DFT results

| formula | symmetry | system | theory | remark | result |
|---|---|---|---|---|---|
| bare TiN(100) | - | reaction HfCl4 → HfCl3* + Cl* at a full inhibitor layer of butanal (bound by butanal → C4H7O* + ½ H2; 5.6 per nm²), less one molecule per cell,, 1.78 nm² cell | r²SCAN+rVV10 | not checked against measurements; from a constrained structure, not a true saddle; other bonds change too | E_TS relative to the separated reactants -0.69 eV; inhibitor-induced shift in transition-state energy (inhibited minus uninhibited surface, each at its best site) 1.36 eV |
| Mo6 cluster adsorbed on clean NiAl(110) | - | lowest heaped or upright form | r²SCAN+rVV10 | - | shortest intracluster Mo–Mo distance 2.33 Å; nearest-neighbor distance to a surface Ni atom 2.53 Å; Σq_Bader over the cluster atoms -0.12 e; μ_spin(cluster), Hirshfeld 1.2 μB; adhesion energy from a single-point free-cluster reference at the supported geometry (positive if bound) 12.79 eV |
| cyclo[C(CH2CH3)(SiCl3)CHCHCHCH](ads) on NiSi2(111), Si-terminated | - | - | r²SCAN+rVV10//rev-vdW-DF2 | the same calculation in rev-vdW-DF2 missed its lab check on binding energies | free energy of adsorption with harmonic vibrational contributions at 200 °C and 10 Pa 0.43 eV; free energy of adsorption with harmonic vibrational contributions at 300 °C and 10 Pa 0.74 eV; free energy of adsorption with harmonic vibrational contributions at 400 °C and 10 Pa 1.05 eV |
| the gas-phase reaction cyclo[C(CH3)CH2CH2CH2CH] → cyclo[C(CH3)CHCH2CHCH] + H2 | - | - | RPBE//PBE0-D3(BJ) | the same calculation in ωB97M-V missed its lab check on main-group barriers | transition-state enthalpy relative to reactants at 298 K, one step 218.2 kJ mol⁻¹ |
| the reaction Ti(CH3)* → Ti(CH2)* + H* on Si-terminated C49-TiSi2(021) (axes a < c < b) | - | - | harmonic transition-state theory on r²SCAN+rVV10//rev-vdW-DF2 | the same calculation in rev-vdW-DF2 missed its lab check on barriers; the barrier may be too low, as DFT didn't follow the whole path | log10 k_fwd (s⁻¹) at 200 °C 3.8; log10 k_fwd (s⁻¹) at 300 °C 5.3; log10 k_fwd (s⁻¹) at 400 °C 6.4; 300 °C reverse rate constant per site at unit coverages, log10(k/s⁻¹) 5.2 |
| β-Ga2O3 (C2/m) with Ge on 2.5% of the Ga sites (9.5×10²⁰ cm⁻³) | - | periodic array of neutral dopants, site beside 4 O, at the undoped r2SCAN lattice, site symmetry m, no spin-orbit coupling | LAK on r²SCAN geometries | the same calculation in HSE06 missed its lab check; another form is close in energy, and other methods may prefer it | computed E_g(doped) − E_g(undoped), taken between host-like band edges -0.069 eV |
| bare Mo(110) | - | F atom (bonded to C, and to Mo of the surface; F-C 1.45 Å, F-surface Mo 2.34 Å; one of 2 alike) of intact adsorbed hexafluorobutadiene, coverage 0.89 per nm² | r²SCAN ΔSCF on r²SCAN+rVV10 geometries | not checked against measurements; at best metastable, as a reacted form is lower | F 1s binding energy shift relative to F bonded to C in gas-phase C4F6 (1.31 Å from its heavy neighbor), with the adsorbate-free surface's work function added -4.29 eV; initial-state part of the F 1s shift (relative to F bonded to C in gaseous C4F6, 1.31 Å from its heavy neighbour, after adding the adsorbate-free surface's work function) -0.77 eV; final-state (screening) part of the F 1s shift (relative to F bonded to C in gaseous C4F6, 1.31 Å from its heavy neighbour, after adding the adsorbate-free surface's work function) -3.52 eV |
| Cu | Fm-3m | free-standing 1.43 nm thick (100) film, 8 atomic layers | r2SCAN meta-GGA | not checked against measurements | formation energy per atom relative to the parent bulk crystal at 0 K 0.170 eV/atom; (E − E_bulk)/A at 0 K (A the nominal surface area) 1.70 J/m2 |
| non-crystalline In-Zn oxide of metal composition In:Zn = 1:2 | - | O atom (bonded to 1 In and 3 Zn at 1.95 to 2.27 Å) (the lower in coupling of 2 such), defect-free, quenched sample 2 | r²SCAN with semicore states | such values missed their lab check; a learned potential made the glass | ¹⁷O quadrupole coupling C_Q (eQV_zz/h) -2.35 MHz |
| hexagonal ZrP | P63/mmc | - | rev-vdW-DF2 | not checked against measurements | harmonic formation enthalpy at 298 K relative to solid Zr and black P -1.458 eV/atom |
| clean (100) surface of germanium with p(2×2) ordering of buckled dimers | - | surface Ge atom (bonded to 3 Ge, and to Br of the adsorbate; 0.5 Å below the adsorbate-free surface's top heavy atom) beside reacted HBr (split into Br (on Ge) and H (on Ge)), coverage 0.78 per nm² | r²SCAN+rVV10 | other products may be lower | shortest Ge-Ge bond distance 2.46 Å; d_max(Ge–Ge) 2.51 Å; Ge–Br bond length to the adsorbate 2.35 Å |
| InGaZnO4 quenched into the amorphous state at 270 K ps⁻¹ | - | O atom (bonded to 1 In, 1 Ga and 1 Zn; 2.25 Å from the defect) at interstitial H (charge +1; as a hydroxyl; nearest metals In at 2.5 Å, Zn at 2.5 Å, Zn at 2.7 Å, Zn at 2.7 Å and In at 2.7 Å) | r2SCAN meta-GGA | not checked against measurements; a learned potential made the glass; without the cell's charged background, about 0.2 eV higher per unit of positive charge; with the core hole its sign may differ | initial-state ΔBE(O 1s) vs. the O mean in the defect-free film -0.40 eV; initial-state chemical shift of the O 1s XPS binding energy from the same atom's defect-free value 0.01 eV |